DFT results

1. MgBa2F6 (space group I4/mmm), under biaxial strain of +1.5% in the (001) plane: r2SCAN total energy per atom referenced to zero strain 2.395 meV atom⁻¹, mean in-plane normal stress in the tension-positive convention 1.674 GPa
2. GaIn2P3 (space group P3m1), under biaxial strain of -2.25% in the (0001) plane: PBEsol total energy per atom referenced to zero strain 11.62 meV atom⁻¹, mean in-plane normal stress in the tension-positive convention -3.549 GPa
3. Pb2SeTe (space group P4/nmm), under biaxial strain of +2.4% in the (001) plane: PBEsol (remark: doubtful) total energy per atom referenced to zero strain 14.05 meV atom⁻¹
4. AgAlO2 (space group P63/mmc), +3% uniaxial strain along [0001]: PBEsol total energy per atom referenced to zero strain 13.26 meV atom⁻¹, tension-positive uniaxial stress 12.84 GPa
5. orthorhombic vanadium pentoxide (space group Pmmn), under biaxial strain of -3% in the (100) plane: r2SCAN+rVV10 total energy per atom referenced to zero strain 10.67 meV atom⁻¹, mean in-plane normal stress in the tension-positive convention -4.932 GPa
6. Mg2V2O7 (space group P-1), +1.6% uniaxial strain along [100]: r2SCAN total energy per atom referenced to zero strain 1.128 meV atom⁻¹, tension-positive uniaxial stress 1.864 GPa
7. B2PAs (space group P-4m2), shear strain of +1.5% between the [100] and [001] directions: PET-MAD-S 1.6 (machine-learned potential) total energy per atom referenced to zero strain 1.474 meV atom⁻¹, shear stress 2.480 GPa
8. NiPtTi2Ge2 (space group R3m), uniaxial [0001] strain of +1%: SevenNet-l3i5 (machine-learned potential) total energy per atom referenced to zero strain 0.734 meV atom⁻¹, tension-positive uniaxial stress 1.448 GPa
9. TaNaLi2S4 (space group P-42m), under biaxial strain of +4.5% in the (001) plane: MACE-MPA-0 (machine-learned potential) total energy per atom referenced to zero strain 14.11 meV atom⁻¹, mean in-plane normal stress in the tension-positive convention 1.516 GPa
10. AlNaRbCsH6 (space group F-43m), under biaxial strain of +0.5% in the (001) plane: LDA total energy per atom referenced to zero strain 0.139 meV atom⁻¹, mean in-plane normal stress in the tension-positive convention 0.313 GPa
11. ZnCd3Se3Te (space group Pm), under biaxial strain of -1.6% in the (010) plane: Stillinger-Weber (force field) total energy per atom referenced to zero strain 4.743 meV atom⁻¹, mean in-plane normal stress in the tension-positive convention -1.718 GPa
12. Cu2Hf (space group P6/mmm), +2.25% biaxial strain parallel to (0001), zero out-of-plane strain: PBEsol (remark: doubtful) total energy per atom referenced to zero strain 16.30 meV atom⁻¹
13. AsOF (space group Pna21), uniaxial [001] strain of +1%: r2SCAN+D3(BJ) total energy per atom referenced to zero strain 0.116 meV atom⁻¹, tension-positive uniaxial stress 0.225 GPa
14. AlN (space group P42/mnm), +2% biaxial strain in the (110) plane, other dimensions held: r2SCAN total energy per atom referenced to zero strain 13.15 meV atom⁻¹, mean in-plane normal stress in the tension-positive convention 9.670 GPa
15. Sc2S2Se (space group Immm), uniaxial [001] strain of -1%: r2SCAN total energy per atom referenced to zero strain 0.576 meV atom⁻¹, tension-positive uniaxial stress -0.699 GPa
16. PbSe2 (space group I4/mcm), +1.5% uniaxial strain along [100], other dimensions held: PBEsol total energy per atom referenced to zero strain 1.370 meV atom⁻¹, tension-positive uniaxial stress 1.099 GPa
17. TiSi3C4 (space group P3m1), +1.6% uniaxial strain along [0001]: MS-B86bl total energy per atom referenced to zero strain 3.707 meV atom⁻¹, tension-positive uniaxial stress 6.742 GPa
18. stannite-type copper zinc germanium selenide, -3.6% [100] uniaxial strain, lateral dimensions fixed: LDA total energy per atom referenced to zero strain 8.807 meV atom⁻¹, tension-positive uniaxial stress -3.820 GPa
19. Lu2PdAg (space group P4/mmm), +1.5% uniaxial strain along [110]: HSE06 total energy per atom referenced to zero strain 1.305 meV atom⁻¹, tension-positive uniaxial stress 1.392 GPa
20. half-Heusler titanium cobalt antimonide, -3% [110] uniaxial strain, lateral dimensions fixed: r2SCAN total energy per atom referenced to zero strain 13.06 meV atom⁻¹, tension-positive uniaxial stress -8.578 GPa
21. TiSiC2 (space group P-4m2), -1.5% uniaxial strain along [110], other dimensions held: PET-MAD-S 1.6 (machine-learned potential) total energy per atom referenced to zero strain 2.069 meV atom⁻¹, tension-positive uniaxial stress -3.863 GPa
22. rock-salt BaO (space group Fm-3m), +2.4% biaxial strain in the (001) plane, other dimensions held: r2SCAN+D4 total energy per atom referenced to zero strain 11.72 meV atom⁻¹, mean in-plane normal stress in the tension-positive convention 3.743 GPa
23. Bi6Ag3PtNi2 (space group R-3), under biaxial strain of +0.5% in the (0001) plane: PET-OMAD-S (machine-learned potential) total energy per atom referenced to zero strain 0.378 meV atom⁻¹, mean in-plane normal stress in the tension-positive convention 0.534 GPa
24. YLa3S6 (space group P3m1), under biaxial strain of -0.5% in the (11-20) plane: PBEsol total energy per atom referenced to zero strain 0.248 meV atom⁻¹, mean in-plane normal stress in the tension-positive convention -0.324 GPa